Simulation summary

r²SCAN run on Na2PuS3 (C2/m) finished: net magnetic moment = 0.67 μB/atom
r²SCAN+rVV10 run on Ag4Br2Cl2F (C2/m) finished: field gradient Vzz (Br) = -11.2 ×10²¹ V/m², field gradient's asymmetry (Br) = 0.38, quadrupole coupling size (Br) = 83.7 MHz, highest NQR line (Br) = 42.9 MHz, field gradient Vzz (Cl) = 4.87 ×10²¹ V/m², field gradient's asymmetry (Cl) = 0.96